Computed values

Ba2Pd4InSn3 (space group P-4m2) by r²SCAN → density of states at the Fermi level 0.66 per eV per atom
LaSbTe (space group I4/mmm) by r2SCAN+rVV10 → density of states at the Fermi level 0.20 per eV per atom
La2Ag5Zn5 (space group Pmmm) by r²SCAN → density of states at the Fermi level 0.51 per eV per atom
Ce5N4F (space group C2/m) by r²SCAN → density of states at the Fermi level 0.54 per eV per atom
Hf3RhGe3 (space group C2/m) by r²SCAN → density of states at the Fermi level 0.39 per eV per atom
Sc3I7Br (space group P3m1) by r2SCAN+rVV10 → density of states at the Fermi level 0.38 per eV per atom
CaTaIr (space group P4/nmm) by r²SCAN → density of states at the Fermi level 0.60 per eV per atom
Ca2NiIr3Ge4 (space group P-4m2) by r²SCAN → density of states at the Fermi level 0.56 per eV per atom
PbYbCuSe3 (space group Pnma) by r²SCAN → density of states at the Fermi level 0.69 per eV per atom
TbPt2Si2 (space group I4/mmm) by r²SCAN → density of states at the Fermi level 0.52 per eV per atom
La8C3N (space group P6_3mc) by r²SCAN → density of states at the Fermi level 0.49 per eV per atom
ErMnGe (space group Pnma) by r²SCAN → density of states at the Fermi level 0.77 per eV per atom
BaAl2Si2 (space group Cmcm) by r²SCAN → density of states at the Fermi level 0.15 per eV per atom
ScRuSn (space group Cmcm) by r²SCAN → density of states at the Fermi level 0.52 per eV per atom
LaFeSiN (space group P4/nmm) by r²SCAN → density of states at the Fermi level 0.26 per eV per atom
Ca2Pd3AgAl4 (space group P-4m2) by r²SCAN → density of states at the Fermi level 0.48 per eV per atom